{"compound": "amorphous InGaZnO_x (In/Ga/Zn molar ratio 4/2/3)", "system": "O atom (bonded to 3 In and 1 Ga; 2.64 Å from the defect) at an O vacancy (charge 0; the missing O was bonded to 3 In and 1 Zn; nearest metals Zn at 1.8 Å, In at 2.1 Å, In at 2.6 Å, In at 2.7 Å and Ga at 3.1 Å)", "method": "r²SCAN", "remark": "such values missed their lab check; a learned potential made the glass", "¹⁷O quadrupolar coupling constant C_Q [MHz]": 1.58, "quadrupole asymmetry parameter η": 0.62}
{"compound": "reaction C2* → 2 C* on Si-terminated ZrSi2(021) (axes c < a < b)", "method": "rev-vdW-DF2", "remark": "a much lower path may exist", "C–C distance at the transition state (breaking bond) [angstrom]": 2.05, "ν‡ (magnitude of the imaginary frequency, fixed slab) [cm^-1]": 511, "net QTAIM charge on the adsorbate in the transition state [e]": -3.39, "zero-point energy contribution to the forward activation barrier [eV]": -0.07}